NaCl2 (space group C2/m) was studied in r2SCAN, where its formation energy equals -1.40 eV/atom.
Within PET-OMat-S (machine-learned potential), ScAl2N3 (space group Imm2) is found to have a formation energy of -1.45 eV/atom.